Compound & Space group & Method & ΔEf [eV atom⁻¹] \\
\hline
Ti2Pt2SnSi & Pm & r2SCAN meta-GGA & -1.0 \\